Formula & Case & Functional & Remark & Result \\
\hline
reaction Ru(C2H5)Cp(CO)2* → Ru(C2H4)Cp(CO)2* + H* on Ru(10-15) precovered with 1.8 (Cp) per nm² & cell cross-section 1.69 nm^2 & r2SCAN+rVV10//rev-vdW-DF2 & the same calculation in rev-vdW-DF2 missed its lab check on clean surfaces' barriers; the barrier may be far too high, as the path may not begin at the reactant's lowest pose & activation barrier from the adsorbed reactant 1.04 eV; energy of the transition state relative to the gas-phase reactant -2.51 eV \\
the reaction SiH2I2* → SiH2I* + I* on Si-terminated CoSi2(111) precovered with 0.7 iPr-dad per nm² & 1.49 nm² cell, iPr-dad: 1,4-diisopropyl-1,4-diazabutadiene & optB88-vdW//rev-vdW-DF2 & the same calculation in rev-vdW-DF2 missed its lab check on clean surfaces' barriers; DFT didn't follow the whole path & activation barrier from the adsorbed reactant 0.61 eV; reverse activation barrier from the separately adsorbed products 1.90 eV; energy of the transition state relative to the gas-phase reactant -0.20 eV \\